DFT results

MgCuSn2 (space group Cmcm) / r2SCAN / cell volume per atom 21 Å3/atom